First-principles data

formula	space group	method	lowest ω$_{opt}$(Γ) (< 0 if imaginary) [1/cm]
As$_2$Ge$_2$ScZr	P4mm	MACE-MPA-0 (machine-learned potential)	73.73